crystal; symmetry; functional; remark; energy of mixing from Zn2GeSiN4 and Zn2SnSiN4 in the Pc structure [meV/atom]
Zn4SnGeSi2N8; P1; SCAN; doubtful: it includes the strain energy of another functional's geometry; 1.025